Computed values

(111) face of β-PbF₂, ligand transfer F* + SiCl2(CH3)2 → Cl* + SiFCl(CH3)2, which hands Cl to a top Pb atom (originally bonded to 7 F), simulation cell with a 1.35 nm² cross-section parallel to the surface | rev-vdW-DF2//r2SCAN+rVV10 (remark: not checked against measurements; may include a rearrangement of the surface) | ΔE_rxn (separated reactants → separated products): -0.31 eV
clean Si(001)-2×1, band of the antisymmetric Si-C stretch of C bonded to four Si (mixed with the rock of SiH3 bonded to Si; rock of SiH2 bonded to C and Si; the lower in wavenumber of 2 such; one mode per cell) at the reacting site after the step Si2H6(g) → Si2H5* + H* (at the two atoms of one dimer (bare Si and bare C)), 2.4 nm² cell | r2SCAN+rVV10 (remark: the product may have lower forms) | average length of the bonds undergoing the stretching vibration: 1.950 Å | Cartesian harmonic force constant k coupling the two atoms along their bond: 7.8 eV/Å²
(V_O + N) complex near the SiO₂/Si₀.₇₅Ge₀.₂₅(001) interface with Si₀.₇₅Ge₀.₂₅ coherently strained to Si, 0.3 Å deep in Si₀.₇₅Ge₀.₂₅, measured from interface 1 | HISS (remark: one site in one model; the defect moves or rebonds away from this site; the same calculation in HSE06 missed its lab check) | ε(+1/-1) − E_VBM, Si₀.₇₅Ge₀.₂₅: 0.33 eV
wurtzite OZn, v_{Zn}-Cu_{Zn}, spin state with total moment 4 μB for defect charge +1 and 3 μB for defect charge 0 | HISS (remark: the spin is unsure; from an extrapolated curve; such barriers missed their lab check, and real ones can be far lower) | classical electron capture barrier at charge +1 from the configuration coordinate diagram: 0.46 eV